Simulation summary

| formula | space group | system | functional | remark | result |
|---|---|---|---|---|---|
| Ta2N | P-31m | Ag on N's site, the lowest of the inequivalent sites | PBEsol on r²SCAN geometries | not checked against measurements | solution energy (against bulk Ag and N2) 9.68 eV |
| an extra Al atom in borophosphosilicate glass with three B and two P to 14 Si | - | charge 0, mean over cells' lowest sites | r2SCAN | not checked against measurements; the glass is a bond-switching model | solution energy (against bulk Al) -1.28 eV; solution energy (against a free Al atom) -4.87 eV |
| cubic ScAl3 | Pm-3m, no. 221 | substitutional indium impurity at the aluminum site | optB86b-vdW on r²SCAN geometries | not checked against measurements | solution energy (against bulk In and bulk Al) 0.49 eV |
| CoSi2 | Fm-3m | Ag on Si's site, rich limits set by the pure elements or spontaneous vacancies, ignoring other compounds | optB86b-vdW on r²SCAN geometries | not checked against measurements | solution energy (Co-rich, Ag from bulk Ag) 1.80 eV; solution energy (Si-rich, Ag from bulk Ag) 2.47 eV |
| trigonal Ta2C | P-3m1, no. 164 | substitutional aluminum impurity at the carbon site, Δμ_i ≤ 0 and vacancy E_f ≥ 0 as the only bounds on the rich limits, no limits from other compounds | RPBE on r²SCAN geometries | not checked against measurements | solution energy (Ta-rich, Al from bulk Al) 4.42 eV; solution energy (C-rich, Al from bulk Al) 6.41 eV |
| Ga2O3 in the amorphous state | - | one He atom, most stable site in a single supercell, center 2.51 Å from the nearest unperturbed host atom, shortest guest–host distance d(He–O) = 2.54 Å | rev-vdW-DF2 on r²SCAN+rVV10 geometries | not checked against measurements; a learned potential made the glass | solution energy (from the free gas, negative if bound) 0.13 eV |
| tetragonal Al3Ti | I4/mmm, no. 139 | substitutional sodium impurity at the titanium site | RPBE on r²SCAN geometries | not checked against measurements | solution energy (against bulk Na and bulk Ti) 2.85 eV |
| added Ir atom in a-HfSiO4 | - | charge +2, Fermi level at the gap centre, ⟨lowest-energy site⟩ averaged over the simulation cells | PBEsol on r²SCAN geometries | not checked against measurements; a learned potential made the glass | solution energy (against bulk Ir) 4.82 eV; solution energy (against a free Ir atom) -3.56 eV |
| orthorhombic NiSi | Pnma, no. 62 | substitutional indium impurity at the silicon site, Δμ_i ≤ 0 and vacancy E_f ≥ 0 as the only bounds on the rich limits, no limits from other compounds | r2SCAN | not checked against measurements | solution energy (Ni-rich, In from bulk In) 0.32 eV; solution energy (Si-rich, In from bulk In) 1.27 eV |
| one Zn interstitial in FSG (SiOF) with 7% F | - | charge +1, Fermi level at the gap centre, ⟨lowest-energy site⟩ averaged over the simulation cells | PBEsol on r²SCAN geometries | not checked against measurements; the glass is a bond-switching model | solution energy (against bulk Zn) 2.41 eV; solution energy (against a free Zn atom) 0.82 eV |
| cubic WN | Pm-3m, no. 221 | nickel at an interstitial site | r2SCAN | not checked against measurements | solution energy (against bulk Ni) 1.12 eV |
| an extra Hf atom in amorphous Ru50Ta50 | - | relaxed from the largest voids, mean over sites | RPBE on r²SCAN geometries | not checked against measurements; a learned potential made the glass | solution energy (against bulk Hf) 0.14 eV |